DFT results

According to r²SCAN, the Si-O pair (Si on Mo's site and interstitial O) in Mo (Im3̄m, No. 229) (108-site cell, d_pair = 3.30 Å, 2 host neighbors in common, CN(O–Mo) = 4) has a shortest O-Mo interatomic distance of 1.94 Å.